Calculated properties

formula, symmetry, theory, remark, ΔH_f [eV per atom]
LaAu4Sn, F-43m, revTPSS, -, -0.48
Nb3W5, Im-3m, MACE-MPA-0 (machine-learned potential), -, -0.05
ordered Sn0.125Ge0.25Si0.625, Pmm2, SCAN+rVV10, -, 0.09
PtWTe4, R-3m, r2SCAN+rVV10, -, -0.08
Cs4MgCdPb2, C2/m, PET-MAD-S 1.6+D3(BJ) (machine-learned potential), -, -0.24
Au2MnF6, C2/m, PBEsol, -, -1.42
Ti2MoTe6, C2/m, SevenNet-0 (machine-learned potential), doubtful: it includes the strain energy of another functional's geometry, -0.60
Hf4NbWN6, Amm2, LDA, doubtful: it includes the strain energy of another functional's geometry, -1.78
TiSn3SSe7, P3m1, rVV10, -, -0.49
Fe3CoPt4Ni4, Pmm2, PET-OMat-S (machine-learned potential), -, -0.17
Zr4B3C, Pm-3m, r2SCAN-L, -, -0.56
SrAg3Al2, P6/mmm, r2SCAN+rVV10, -, -0.22
Pt4Ag3, I4/mmm, r²SCAN, -, 0.00
CB4Cl6O, R3m, rev-vdW-DF2, -, -0.77
Cs2MgPb, Cmcm, MS2, doubtful: it includes the strain energy of another functional's geometry, -0.13
Sc3GaO, Pm-3m, MACE-MPA-0 (machine-learned potential), -, -1.58
FeCo3Ni3, Cm, PBEsol, -, 0.00
La2GeBr2, R-3m, optB88-vdW, -, -1.74
VCrN, P-31m, SevenNet-l3i5 (machine-learned potential), -, -0.72
C2H4N2S2, P21/c, rVV10, -, -0.01
Co4Pt3, Imm2, GAM, doubtful: it includes the strain energy of another functional's geometry, -0.01
SnZnSe2, P3m1, vdW-DF2, -, -0.49
C3H5I5NNb, Pna21, r2SCAN+D3(BJ), -, -0.40
Sc2Zn5Pb, Amm2, r²SCAN, -, -0.27
Y4AsC2Se, P2/m, LDA, -, -1.01
Cd3Sn2SeTe4, R3m, r2SCAN+rVV10, doubtful: it includes the strain energy of another functional's geometry, -0.39
Au4TeSeS6, P1, r²SCAN, -, 0.05
HfVO4, I41md, r²SCAN, -, -3.21
ordered Sn0.5Si0.125Ge0.375, R3m, PET-OMat-S (machine-learned potential), -, 0.11
K2ThF6, P-62m, PBEsol, -, -3.62
Pd3In2Sn3, R-3m, MS0, doubtful: it includes the strain energy of another functional's geometry, -0.20
NiPtGe4, P21212, HSE06, -, -0.27